crystal, space group, theory, remark, longitudinal sound velocity v_l (polycrystalline) [km s⁻¹], transverse wave speed c_T in a polycrystalline solid [km s⁻¹], Debye temperature from elastic constants [K]
In2Ge, Fm-3m, DFT-PBEsol, -, 2.903, 0.795, 91.64
Ta2Mn2Cr3Ru, Pmmm, DFT-PBEsol, doubtful, 5.518, 3.093, 432.6